Formula, Space group, System, Method, Remark, Result
SrBi2O(BO3)2, P63/m, -, r2SCAN+rVV10, without LO-TO splitting, highest zone-center phonon 1356 cm⁻¹
CuPtRhS₄, #74, conduction-band electrons, r2SCAN + spin-orbit coupling, "The undoped crystal's own electrons and holes change the coefficient by 10 μV/K or more up to 10¹⁸ per cm³ at 600 K and up to 10¹⁹ at 900 K, and the second set's often at heavier doping and lower temperature too. Those values hang on the gap, and on giving electrons and holes the same relaxation time. r2SCAN usually makes a gap too narrow. HSE06 gives these bands a gap of 1.32 eV", Seebeck coefficient at 300 K (doping 1e+18 per cm³) -535 μV/K; Seebeck coefficient at 300 K (doping 1e+19 per cm³) -338 μV/K; Seebeck coefficient at 300 K (doping 1e+20 per cm³) -159 μV/K; Seebeck coefficient at 300 K (doping 1e+21 per cm³) -56 μV/K
Cu₃TaTe₄ (copper tantalum telluride), #215, -, HSE, -, electronic permittivity 7.98; refractive index 2.82; birefringence 0.000; reflectance below the gap 0.228; electronic polarisability 34.3 Å³ per formula unit
MgSeO₄ (magnesium selenate), #63, conduction-band electrons, HSE06 + spin-orbit coupling, -, Seebeck coefficient at 300 K (doping 1e+18 per cm³) -405 μV/K; Seebeck coefficient at 300 K (doping 1e+19 per cm³) -214 μV/K; Seebeck coefficient at 300 K (doping 1e+20 per cm³) -69 μV/K
NaBH4, P42/nmc, -, r²SCAN, -, highest polar longitudinal frequency 2458 cm-1
W₃Se₂S₄, #156, -, r2SCAN+rVV10, -, volume 20 Å³ per atom
sulvanite (Cu₃VS₄), -, -, r²SCAN, signs depend on the cell's orientation, ions' part of the Pockels coefficient (r41) -0.17 pm/V
MnSn(PO₄)₂, #11, -, r2SCAN+U and HSE06, -, highest polar longitudinal frequency 1285 cm-1
Tm3Au3Sb4, I-43d, -, r²SCAN, -, mean longitudinal polar phonon 12 meV
Cu6MnTaSe8, F-43m, at 300 K, r²SCAN, -, frequency below which heat is carried (50%) 30 cm-1; frequency below which heat is carried (90%) 49 cm-1
GaMoF₆, #148, temp. 300 K, r2SCAN+U, -, cubic forces at classical thermal displacements percent of harmonic 18; four phonon percent of heat carrying phonons scattering 9; tunnelling percent of conductivity 3
AgAlSeS, I212121, electrons, HSE06 + spin-orbit coupling, -, Seebeck coefficient at 600 K (doping 1e+18 per cm³) -384 μV/K; Seebeck coefficient at 600 K (doping 1e+19 per cm³) -196 μV/K; Seebeck coefficient at 600 K (doping 1e+20 per cm³) -63 μV/K
Ca₂CdTeO₆, #14, -, r²SCAN, -, "rms displacement at 298 K (Te, a) 0.059 Å; rms displacement at 298 K (Te, b) 0.056 Å; rms displacement at 298 K (Te, c) 0.059 Å; rms displacement at 298 K (O, a) 0.092 Å; rms displacement at 298 K (O, b) 0.089 Å; rms displacement at 298 K (O, c) 0.096 Å"
Cu₂P₇, #12, -, r²SCAN, -, electron Frohlich coupling 0.038; electron polaron binding 1.2 meV; electron polaron mass 0.78 m_e; hole Frohlich coupling 0.031; hole polaron binding 0.96 meV; hole polaron mass 0.52 m_e
Ca3Bi2, P-3m1, at 300 K, r2SCAN+rVV10, -, lattice thermal conductivity 2.0 W/(m K); isotopically pure lattice thermal conductivity 2.0 W/(m K); lattice thermal conductivity in 100 nm grains 1.3 W/(m K); lattice thermal diffusivity 1.7 mm²/s; isochoric heat capacity 1.15 MJ/(m³ K); heat capacity weighted anharmonic linewidth percent of frequency 3.7
MoP₂O₇, #205, -, r2SCAN+U, -, bulk modulus 119 GPa
AgScHfS₄, #74, temp. 600 K, r²SCAN, -, frequency below which heat is carried (50%) 34 cm-1; frequency below which heat is carried (90%) 132 cm-1
rocksalt calcium sulphide, #225, Ca 2p3/2 level, HSE, -, binding energy from the valence band top 344.00 eV
ZnP₄ (zinc tetraphosphide), #92, -, r²SCAN, has imaginary modes; without LO-TO splitting, highest zone-center phonon 478 cm⁻¹
Mg2CdTeSe2, Cmc21, -, r2SCAN+rVV10, -, volume 29 Å³ per atom
K2NaYF6, Fm-3m, -, r²SCAN, has imaginary modes, most imaginary phonon frequency -94 cm-1; highest phonon frequency 520 cm-1
ordered Mg₀.₅Hg₀.₅Se, #156, -, r2SCAN+rVV10, -, volume 28 Å³ per atom
Li₂BaMg₂Ge₂, #166, hole transport, r2SCAN + spin-orbit coupling, "The undoped crystal's own electrons and holes change the coefficient by 10 μV/K or more up to 10²⁰ per cm³ at 300 K, up to 10²⁰ at 600 K and up to 10²⁰ at 900 K, and the second set's often at heavier doping and lower temperature too. Those values, of which some even have their sign reversed, hang on the overlap, and on giving electrons and holes the same relaxation time. r2SCAN can close a real gap. HSE06 gives these bands no gap", highest power factor over relaxation time (300 K) 4.3 ×10¹⁰ W/(m K² s); highest power factor over relaxation time (600 K) 11 ×10¹⁰ W/(m K² s); highest power factor over relaxation time (900 K) 23 ×10¹⁰ W/(m K² s)
SrSn2O3, Pcca, electrons, r2SCAN + spin-orbit coupling, -, Seebeck coefficient at 600 K (doping 1e+18 per cm³) -654 μV/K; Seebeck coefficient at 600 K (doping 1e+19 per cm³) -456 μV/K; Seebeck coefficient at 600 K (doping 1e+20 per cm³) -261 μV/K; Seebeck coefficient at 600 K (doping 1e+21 per cm³) -88 μV/K